Calculated properties

According to HSE06+D3(BJ)//r²SCAN+rVV10, one Co adatom on H/Si(100)-(2×1) with H–Si–Si–H dimers (remark: the same calculation in r2SCAN+rVV10 missed its lab check on metal adatoms; it lies within the top layers, so is no ordinary adatom) has an adsorption energy from the free atom (negative if bound) of -2.085 eV.

At the PBEsol + Landauer transport level, the symmetric Σ17(410)[001] tilt boundary in face-centered cubic aluminum (remark: the same calculation in r2SCAN missed its lab check) shows a specific resistance of 0.293 fΩ m², a mean electron reflection probability of 30.9 % and a Landauer conductance per area of 1.055 ×10¹⁵ S/m².

At the LDA level, orthorhombic Pca2_1 Hf$_{0.5}$Zr$_{0.5}$O$_2$ doped with Si on 6.25% of the cation sites, with uncompensated vacancies on 1.56% of the O sites (stress-free, one quasi-random Hf15Zr15Si2O63 cell) (remark: not checked against measurements) shows a lattice constant a of 5.207 Å, a lattice constant b of 4.981 Å and a lattice constant c of 4.997 Å.

According to r²SCAN with semicore states, a Zn atom (bonded to 4 O at 1.91 to 1.99 Å) in amorphous In-Ga-Zn oxide (In:Ga:Zn = 1:1:2) (defect-free, quenched sample 1) (remark: such values missed their lab check; a learned potential made the glass) has a quadrupole coupling C_Q of ⁶⁷Zn of 24.1 MHz.

At the PBE0-D3(BJ)//ωB97X-D3(BJ) level, gaseous AsCl (name: arsenic monochloride) (remark: not checked against measurements) shows a vertical ionization energy of 9.11 eV, an adiabatic ionization energy of 9.00 eV, a vertical electron affinity of 1.12 eV, an adiabatic electron affinity of 1.24 eV and an anion vertical detachment energy of 1.36 eV.

According to PBEsol on r²SCAN+rVV10 geometries, a shorted capacitor of polar (Pca21) HfO2 (001) between Ti(0001) electrodes (8 cation planes thick, hcp Ti strained to fit the film, abrupt single-domain model, polarization counted from cubic fluorite) (remark: not checked against measurements) has an out-of-plane electric field in the film (negative if it opposes the polarization) of -1.4 MV/cm.

According to RPBE//rev-vdW-DF2, *CH$_3$NH → *CH$_3$N + *H on Al$_3$Ti(110) (Al-terminated) (remark: not checked against measurements) has a reaction energy (each species adsorbed separately) of 0.19 eV.

According to r²SCAN+rVV10, aluminum- and cerium-doped Pca2_1 Hf$_{0.5}$Zr$_{0.5}$O$_2$ with the two dopants on 12.5% and 6.25% of the cation sites respectively and 3.12% of the O sites vacant for charge compensation (stress-free, one quasi-random Hf13Zr13Al4Ce2O62 cell) has a mean Bader charge of Al of 2.59 e, a mean Bader charge of Hf of 2.72 e, a mean Bader charge of Zr of 2.69 e, a mean Bader charge of Ce of 2.39 e and a mean Bader charge of O of -1.38 e.